DFT results

## AgPd2F11 (Ibam)
r²SCAN+rVV10 results
electrons per atom (filled shells, Ag 4d): 9.2
band centre from the valence band top (filled shells, Ag 4d): -3.16 eV
electrons per atom (filled shells, Pd 4d): 7.5
band centre from the valence band top (filled shells, Pd 4d): -3.77 eV
electrons per atom (filled shells, F 2p): 5.5
band centre from the valence band top (filled shells, F 2p): -2.83 eV

## BaCuAmS3 (Cmcm)
DFT-r2SCAN results
field gradient Vzz (Ba): 1.79 ×10²¹ V/m²
field gradient's asymmetry (Ba): 0.74
quadrupole coupling size (Ba): 10.2 MHz
highest NQR line (Ba): 5.54 MHz
field gradient Vzz (Cu): -1.85 ×10²¹ V/m²
field gradient's asymmetry (Cu): 0.33

## Ca2MgZn3Si4 (P-4m2)
DFT-r2SCAN results
interband ε2 (0.5 eV): 23
interband ε2 (0.75 eV): 12
interband ε2 (1 eV): 9.6
interband ε2 (1.25 eV): 8.9
interband ε2 (1.5 eV): 8.8
interband ε2 (2 eV): 17

## hexagonal germanium(IV) oxide (GeO2) (P6322)
DFT-r2SCAN results
energy above hull: 114 meV/atom
cohesive energy: 4.89 eV/atom
density: 3.31 g/cm³
experiment: GeO2 (phase not stated): cohesive energy = 5.01 eV per atom (heats of formation); GeO2 (tetragonal, P42/mnm): density = 6.3 g/cm³

## rhombohedral Ag7SnTe6 (R3)
r²SCAN+rVV10 results
band centre from the Fermi level (filled shells, Te 5s): -11.26 eV
electrons per atom (filled shells, Te 5p): 4.6
band centre from the Fermi level (filled shells, Te 5p): -2.67 eV

## orthorhombic Ba3AlO4F (Pnma)
r²SCAN shifted to the HSE06 gap results
onset of direct absorption at 1 per μm: 6.14 eV
theoretical onset above band gap: 0.39 eV
onset of direct absorption at 10 per μm: 6.49 eV
direct absorption at 589 nm: 0.00 per μm
efficiency of an ideal solar cell 0.5 μm thick by direct absorption: 0.0 %

## Mg2(PO4)(OH)·3H2O (P21/c)
DFT-r2SCAN results
gap slope with pressure: 95.4 meV/GPa
theoretical gap slope with log volume: -5.19 eV
theoretical least direct gap slope with log volume: -5.19 eV
hydrostatic bulk modulus: 54.4 GPa

## tetragonal NbNi9Cu2 (P4/mmm)
r²SCAN+SOC results
orbital moments (spins along c, Cu): 0.004 μB
orbital moments (spins along a, Cu): 0.004 μB

## orthorhombic LiVO2(TeO3) (P212121)
r²SCAN+SOC results
valence spin splitting: 0.00 meV
conduction spin splitting: 17 meV

## cubic TiTaCrIr (F-43m)
DFT-r2SCAN results
states at the Fermi level per eV per atom of its element (Ti 3d): 0.16
states at the Fermi level per eV per atom of its element (Ta 5d): 0.13
states at the Fermi level per eV per atom of its element (Cr 3d): 0.27
states at the Fermi level per eV per atom of its element (Ir 5d): 0.053

## tetragonal TaCrIr2 (I4/mmm)
DFT-r2SCAN results
reflectance (450 nm): 56 %
reflectance (550 nm): 55 %
reflectance (633 nm): 55 %
reflectance (650 nm): 55 %

## Ti6Al7 (R-3m)
DFT-r2SCAN results
theoretical band gap: 0.0 eV

## trigonal Ba3Ga2NbO9 (P-3m1)
DFT-r2SCAN results
nearest neighbours (Nb–O): 2.00 Å
nearest neighbours (Ga–O): 2.01 Å
nearest neighbours (Ba–O): 2.82 Å

## monoclinic Cs2Nd2PaSe6 (C2/m)
r²SCAN+rVV10 results
site moments without 4f moments (Pa): 0.96 μB

## tetragonal LaPt2Au4 (I4/mmm)
DFT-r2SCAN results
states at the Fermi level: 0.38 per eV per atom

## orthorhombic Sr2Ag3Ge (Pmm2)
DFT-r2SCAN results
unscreened plasma energy of free electrons: 4.19 eV
least unscreened plasma energy over polarisations: 3.77 eV
lowest plasmon: 10.58 eV
sunlight absorbed by an opaque piece: 42 %
daylight through a 10 nm film: 32 %
width of hyperbolic range: 0.00 eV

## hexagonal Sc6RuIn2 (P-62m)
DFT-r2SCAN results
field gradient Vzz (Ru): 11.2 ×10²¹ V/m²
field gradient's asymmetry (Ru): 0.00
quadrupole coupling size (Ru): 125 MHz
highest NQR line (Ru): 37.4 MHz
field gradient Vzz (In): 18.1 ×10²¹ V/m²
field gradient's asymmetry (In): 0.00

## trigonal Ca2RhZn6 (P-3m1)
DFT-r2SCAN results
volume: 18 Å³/atom

## CrMn2Ni9 (P4/mmm)
DFT-r2SCAN results
interband ε2 (3 eV): 21
interband ε2 (5 eV): 5.2

## K3Mn2Br8 (R-3m)
r²SCAN+U+rVV10 results
states at the Fermi level: 0.57 per eV per atom

## tetragonal Li2ScHfPd2In2 (P-4m2)
DFT-r2SCAN results
formation energy: -0.6 eV/atom

## LaMnO3 (C2/c)
r²SCAN+U results
resistivity times mean free path along worst axis: 124 ×10⁻¹⁶ Ω m²
spin polarisation of current: 100 %

## orthorhombic Zr3Ta (Cmcm)
DFT-r2SCAN results
field gradient Vzz (Ta): -4.62 ×10²¹ V/m²
field gradient's asymmetry (Ta): 0.48
quadrupole coupling size (Ta): 354 MHz
highest NQR line (Ta): 74.1 MHz

## C7H7KO6S (P-1)
r²SCAN+rVV10 results
elastic constant (C44): 3.7 GPa
elastic constant (C55): 8.0 GPa
elastic constant (C66): 10.7 GPa
elastic constant (C14): -0.3 GPa
elastic constant (C15): -4.2 GPa
elastic constant (C16): -0.5 GPa

## HfCrCo (Imma)
DFT-r2SCAN results
mean Bader basin volume (Hf): 14.3 Å³
mean Bader basin volume (Cr): 13.4 Å³
mean Bader basin volume (Co): 15.6 Å³

## rhombohedral Ba4ScRu3O12 (R-3m)
DFT-r2SCAN results
mean Bader charge (Ba): 1.62 e
mean Bader charge (Sc): 2.09 e
mean Bader charge (Ru): 1.83 e
mean Bader charge (O): -1.17 e

## MgRu2P2 (I4/mmm)
DFT-r2SCAN results
states at the Fermi level per eV per atom of its element (Ru 4d): 0.46
states at the Fermi level per eV per atom of its element (P 3p): 0.16

## cubic PtRh5Te8 (F-43m)
DFT-r2SCAN results
plasma frequency: 2.25 eV
rms Fermi velocity: 2.80 ×10⁵ m/s
resistivity times mean free path: 32.5 ×10⁻¹⁶ Ω m²

## tetragonal Ca3AuSn2 (P4/mmm)
DFT-r2SCAN results
reflectance (450 nm): 43 %
reflectance (550 nm): 63 %
reflectance (633 nm): 71 %
reflectance (650 nm): 72 %

## hexagonal Ta2Ni3Ge (P63/mmc)
DFT-r2SCAN results
colour CIELAB (L*): 78
colour CIELAB (a*): 2
colour CIELAB (b*): 1
colour CIELAB (C*): 3

## ScHfRh2 (P4/mmm)
DFT-r2SCAN results
states at Fermi level with spin-orbit coupling: 0.66 per eV per atom
cohesive energy with spin-orbit coupling: 6.13 eV/atom

## trigonal K2PdAs2Se6 (P-3)
r²SCAN+rVV10 results
distance to the next valence band: 0.33 eV